Calculated properties

crystal; symmetry; method; ΔHf [eV atom⁻¹]
NiAl₂; P3̄m1, #164; MACE-MPA-0 (machine-learned potential); -0.31